| crystal | method | result |
|---|---|---|
| Pnnm NiSb2(010) on Fm-3m K2Te(111), fit 2 | r2SCAN+rVV10 | minimum distance across the interface d_min 3.20 Å; dipole-induced potential shift at the interface 2.39 eV |
| fluorite-type NiSi2(111)/cubic C(111) interface | r2SCAN+rVV10 | minimum distance across the interface d_min 1.93 Å |
| Fm-3m TiN(100) on Fm-3m SrO(100) | r2SCAN+rVV10 | minimum distance across the interface d_min 1.87 Å; dipole-induced potential shift at the interface 1.55 eV |
| tetragonal Nb5Si3(101)/hexagonal AlN(11-20) interface | r2SCAN+rVV10 | minimum distance across the interface d_min 2.07 Å; dipole-induced potential shift at the interface 0.0815 eV |
| P6/mmm ScB2(0001) on 4H SiC(0001)A, fit 2 | r2SCAN+rVV10 | minimum distance across the interface d_min 1.44 Å; dipole-induced potential shift at the interface -0.414 eV |
| hexagonal Ti(0001)/cubic SrS(100) interface, fit 2 | r2SCAN+rVV10 | minimum distance across the interface d_min 2.55 Å; dipole-induced potential shift at the interface 2.77 eV |
| C2/m Nb2Se(100) on Fm-3m NaCl(110), fit 2 | r2SCAN+rVV10 | minimum distance across the interface d_min 2.69 Å; dipole-induced potential shift at the interface 0.965 eV |
| hexagonal Ti(0001)/tetragonal CdZnTe2(001) [zincblende (100)] interface, fit 4 | r2SCAN+rVV10 | minimum distance across the interface d_min 2.63 Å; dipole-induced potential shift at the interface 0.183 eV |